DFT results

compound; symmetry; functional; rigidity modulus [GPa]; Young's modulus E [GPa]
Sr3Sc4O9; R3; DFT-r2SCAN; 66; 171
YbCoGe2; Cmcm; DFT-r2SCAN; 33; 90